Computed values

At the rVV10 level, Tc-site Re in Ag₂TcI₆ (R3̄) (on 1 of 4 sublattice sites) (remark: doubtful: the cells may be in different spin or electronic states, so their differences needn't come from the stated change) shows a net spin magnetic moment per cell of 5.947 μB.
According to r2SCAN+rVV10, Au substituting for Ni in NiO (Fm-3m) (3.7% Au) (remark: not the ground state) has a net spin magnetic moment per cell of 51 μB and a largest atomic spin magnetic moment of 1.702 μB.
At the r2SCAN+SOC level, Mg substituting for Hf in monoclinic HfO2 (P21/c) (25% Mg) shows a net spin magnetic moment per cell of 1.999 μB, a largest atomic spin magnetic moment of 0.612 μB and a largest magnitude of the atomic orbital moment μL of 0.003 μB.
According to LDA, Mg-site Sb in rock-salt MgSe (on 1 of 27 sublattice sites) (remark: doubtful) has a net spin magnetic moment per cell of 0.214 μB and a largest atomic spin magnetic moment of 0.052 μB.
According to rVV10, Pt-site Mo (site 3 of 3) in PtS (P4₂/m) (on 1 of 16 sublattice sites) has a net spin magnetic moment per cell of 3.925 μB and a largest atomic spin magnetic moment of 2.600 μB.
According to LDA, Se-site Cl (site 4 of 4) in Se₂F (P1) (doped with 4.17% chlorine) has a net spin magnetic moment per cell of 1 μB and a largest atomic spin magnetic moment of 0.505 μB.
According to vdW-DF-cx, Pb-site Sc in K₂PbO₃ (Cmc2₁) (on 1 of 6 sublattice sites) has a net spin magnetic moment per cell of 0.998 μB and a largest atomic spin magnetic moment of 0.611 μB.
At the r2SCAN+D3(BJ) level, Lu substituting for Ca in CaV2O5 (P21/m) (1 in 4) (remark: doubtful) shows a net spin magnetic moment per cell of 0.003 μB and a largest atomic spin magnetic moment of 0.963 μB.